Simulation summary

r2SCAN run on Ca2MgPd3Sb4 (space group P-4m2) finished: average Bader volume of Ca = 15.3 Å³, average Bader volume of Mg = 6.5 Å³, average Bader volume of Pd = 24.3 Å³, average Bader volume of Sb = 30.4 Å³
r2SCAN+rVV10 run on C12H8Cl2O9Pb2S2 (space group P-1) finished: average Bader volume of Pb = 22.6 Å³, average Bader volume of H = 5.2 Å³, average Bader volume of C = 10.3 Å³, average Bader volume of O = 15.3 Å³, average Bader volume of S = 5.1 Å³, average Bader volume of Cl = 31.1 Å³
r2SCAN+rVV10 run on C3H11ClNOP (space group P-1) finished: average Bader volume of C = 12.0 Å³, average Bader volume of H = 5.3 Å³, average Bader volume of P = 5.0 Å³, average Bader volume of O = 20.5 Å³, average Bader volume of N = 13.4 Å³, average Bader volume of Cl = 36.0 Å³
r2SCAN run on intermetallic Ta6Ru5Rh (space group C2/m) finished: average Bader volume of Ta = 13.6 Å³, average Bader volume of Ru = 17.9 Å³, average Bader volume of Rh = 18.2 Å³